Computed values

HSEsol gives the (101) surface plane of Zn5Zr4Ca [P4/mmm, tetragonal] (film 9.9 angstroms in thickness) a density of electronic states g(E) within roughly 0.2 eV on either side of the Fermi level of 0.626 states/eV per atom.
WC gives the (101) surface plane of BiSc2O2 [I4/mmm, tetragonal] (film 10.5 angstroms in thickness) (remark: doubtful) a density of electronic states g(E) within roughly 0.2 eV on either side of the Fermi level of 0.091 states/eV per atom.
DFT-HSE06 predicts that the (11-20) surface plane of ZnAgHf [P-6m2, hexagonal] (film 6.8 angstroms in thickness) has a density of electronic states g(E) within roughly 0.2 eV on either side of the Fermi level of 0.637 states/eV per atom.
DFT-PBEsol predicts that the (10-10) surface plane of RhCrAs [P-62m, hexagonal] (film 5.5 angstroms in thickness) (remark: not the ground state) has a density of electronic states g(E) within roughly 0.2 eV on either side of the Fermi level of 0.839 states/eV per atom, a spin polarization near the Fermi level of 32.64 % and a largest atomic spin magnetic moment of 3.255 μB.
DFT-PBEsol predicts that AlAu6Pd2 [C2/m, monoclinic] has a density of electronic states g(E) within roughly 0.2 eV on either side of the Fermi level of 0.311 states/eV per atom.
HISS predicts that the (11-20) surface of Pt2NiAg [R-3m] (8.2 Å film) has a density of electronic states g(E) within roughly 0.2 eV on either side of the Fermi level of 0.220 states/eV per atom, a spin polarization near the Fermi level of -34.77 % and a largest atomic spin magnetic moment of 1.521 μB.
DFT-HSE06 gives Ba2As [I4/mmm, tetragonal] a density of electronic states g(E) within roughly 0.2 eV on either side of the Fermi level of 0.456 states/eV per atom.
DFT-r2SCAN predicts that the (110) surface of MnCo4Ga5 [P4/mmm] (4.0 Å film) has a density of electronic states g(E) within roughly 0.2 eV on either side of the Fermi level of 0.402 states/eV per atom, a spin polarization near the Fermi level of -20.17 % and a largest atomic spin magnetic moment of 4.196 μB.
DFT-r2SCAN predicts that the (010) surface of Ti3VC2N2 [Cm] (5.9 Å film) has a density of electronic states g(E) within roughly 0.2 eV on either side of the Fermi level of 0.515 states/eV per atom.
DFT-PBEsol predicts that the (010) surface plane of Y6C2N [C2/m, monoclinic] (film 5.3 angstroms in thickness) has a density of electronic states g(E) within roughly 0.2 eV on either side of the Fermi level of 1.341 states/eV per atom.
DFT-PBEsol predicts that ordered Ba0.75Sr0.25 [P-6m2, hexagonal] has a density of electronic states g(E) within roughly 0.2 eV on either side of the Fermi level of 1.490 states/eV per atom and an average electron speed at the Fermi level of 1.980 10⁵ m/s.
DFT-r2SCAN predicts that SnPd5 [C2/m, monoclinic] has a density of electronic states g(E) within roughly 0.2 eV on either side of the Fermi level of 0.616 states/eV per atom.
HSE12s gives a (010) thin film of Ag2FeLa5 (approximately 12 Å thick, indexed in the ordered unit cell, with Y on the outermost La sites) a density of electronic states g(E) within roughly 0.2 eV on either side of the Fermi level of 0.828 states/eV per atom.
DFT-r2SCAN predicts that the (101) surface plane of Rh2BaGe2 [I4/mmm, tetragonal] (film 11.8 angstroms in thickness) has a density of electronic states g(E) within roughly 0.2 eV on either side of the Fermi level of 0.561 states/eV per atom.
optB88-vdW gives the (110) surface plane of InPtY2 [P4/mmm, tetragonal] (film 7.5 angstroms in thickness) (remark: doubtful) a density of electronic states g(E) within roughly 0.2 eV on either side of the Fermi level of 0.945 states/eV per atom.
optPBE-vdW predicts that the (010) surface of CaMg2Rh [Pnma] (7.8 Å film) has a density of electronic states g(E) within roughly 0.2 eV on either side of the Fermi level of 0.501 states/eV per atom.